{"formula": "W3TaB4", "sg": "Pmm2", "xc": "DFT (PBEsol)", "formation energy [eV/atom]": -0.54}
{"formula": "NbCaN2", "sg": "R-3m", "xc": "r2SCAN meta-GGA", "formation energy [eV/atom]": -1.38}
{"formula": "Y7ScIn8Te16", "sg": "R-3m", "xc": "HSEsol", "formation energy [eV/atom]": -1.11}
{"formula": "SnLi2TeO6", "sg": "Pnn2", "xc": "r2SCAN meta-GGA", "formation energy [eV/atom]": -1.76}
{"formula": "La4Ni3Ir", "sg": "Pmm2", "xc": "DFT-LDA", "formation energy [eV/atom]": -0.39}
{"formula": "Mg16Te15", "sg": "I-43m", "case": "spin-restricted", "xc": "r2SCAN+rVV10", "formation energy [eV/atom]": -0.94}
{"formula": "Sn3Zr5S", "sg": "P63/mcm", "xc": "r2SCAN meta-GGA", "formation energy [eV/atom]": -0.98}
{"formula": "double perovskite MoZnSr2O6", "sg": "I4/m", "xc": "r2SCAN+rVV10", "formation energy [eV/atom]": -2.66}
{"formula": "Nb2Se2S", "sg": "P21/m", "xc": "r2SCAN+rVV10", "formation energy [eV/atom]": -1.07}
{"formula": "Ag2SnTe2S", "sg": "Cmc21", "xc": "r2SCAN+rVV10", "formation energy [eV/atom]": -0.16}
{"formula": "BiSn7O16", "sg": "Immm", "xc": "r2SCANh", "formation energy [eV/atom]": -1.72}
{"formula": "AgTe5", "sg": "Cmcm", "xc": "r2SCAN meta-GGA", "formation energy [eV/atom]": 0.02}
{"formula": "AgAlP2S6", "sg": "C2", "xc": "r2SCAN+rVV10", "formation energy [eV/atom]": -0.54}
{"formula": "Y2PtZn16", "sg": "R3m", "xc": "r2SCAN+rVV10", "formation energy [eV/atom]": -0.35}
{"formula": "Ga7Mg16BiAg8Te32", "sg": "I-42m", "xc": "HSEsol", "formation energy [eV/atom]": -0.66}
{"formula": "V12Al3C8", "sg": "P63/mcm", "xc": "DFT (PBEsol)", "formation energy [eV/atom]": -0.62}
{"formula": "InHgPSe", "sg": "Pmn21", "xc": "r2SCAN+rVV10", "formation energy [eV/atom]": -0.32}
{"formula": "GaCoZr", "sg": "P-62m", "xc": "r2SCAN meta-GGA", "formation energy [eV/atom]": -0.53}
{"formula": "IrFeMg", "sg": "P4/nmm", "xc": "r2SCAN meta-GGA", "formation energy [eV/atom]": -0.25}
{"formula": "Ra3WN4", "sg": "Pbca", "xc": "r2SCAN meta-GGA", "formation energy [eV/atom]": -0.98}
{"formula": "Sc5N4", "sg": "R-3m", "xc": "r2SCAN meta-GGA", "formation energy [eV/atom]": -1.94}
{"formula": "Sc5SiTe4", "sg": "I4/m", "xc": "r2SCAN+rVV10", "formation energy [eV/atom]": -1.26}
{"formula": "Bi3SbS6", "sg": "P21/m", "xc": "HSE06 hybrid DFT", "formation energy [eV/atom]": -0.33}
{"formula": "Zr3Ni3Sb4", "sg": "I-43d", "xc": "r2SCAN meta-GGA", "formation energy [eV/atom]": -0.72}